{"compound": "m-zirconium(IV) oxide", "system": "nitrogen–vacancy defect pair (N_O–V_O), charge 0, spin 1/2, on the O site with 4 Zr at a mean 2.21 Å and the O site with 3 Zr at a mean 2.09 Å, about C1 symmetry, nucleus: Zr with 5 O at 2.09 to 2.18 Å and 1 N at 2.12 Å, 4.14 Å from the atom with the most spin", "method": "PBEsol on HSE06 geometries", "remark": "hardly checked against measurements for such a metal; the orbital term is left out, and may be large; the isotropic part lacks core polarization", "Zr-91 spin-dipolar hyperfine constant A_dip (A∥ = A_iso + 2A_dip) [MHz]": -7.50}